Task: estimate the r2SCAN result for Ta substituting for Co at the coincidence interface of Si-terminated CoSi2(111) with N-terminated WC-type TaN(0001) (substituting on the most open Co site, one solute atom per 0.86 nm², matched at 7:12 surface cells, rotated by 10.9°, TaN strained by -2.2% and -2.2%) (remark: not checked against measurements; an idealized interface, with no sites tried inside the TaN; may depend strongly on the coverage; a lower structure may exist; the clean interface may be only metastable; the solute relaxes over 1 Å off that site).
Answer: segregation energy from its most stable form, off the lattice sites beside an empty Co site, in bulk CoSi2 (negative if bound) -1.89 eV

Task: estimate the r2SCAN result for substitutional Ti on the Co site at the coincidence-site interface of Si-terminated CoSi₂(111) and elemental Ru(0001) (solute substituted into the most open Co site, one per 0.86 nm², 7:13 surface cells matched, rotation angle 5.2°, Ru strains 2% and 2%) (remark: not checked against measurements; an idealized interface, with no sites tried inside the Ru).
Answer: segregation energy from its most stable form, off the lattice sites beside an empty Co site, in bulk CoSi2 (negative if bound) -1.08 eV

Q: What does r2SCAN give for Mo substituting for Co at the Σ5 (310)[001] symmetric tilt grain boundary in fluorite CoSi2 (substituting for Co 1.4 Å from the boundary plane, one solute atom per 0.89 nm²) (remark: not checked against measurements; a lower, rearranged form isn't counted)?
A: The segregation energy from its most stable form, off the lattice sites beside an empty Co site, in bulk CoSi2 (negative if bound) is -1.24 eV.